DFT results

S1 Sb2 Se1 Te1 (space group P21/m) by PBEsol => min. internuclear distance 2.589 Å